DFT results

HSE06+D3(BJ) predicts that a sheet of W3S4Te2 (Cm) (2 layers) (remark: doubtful) has an ionization potential of 3.80 eV.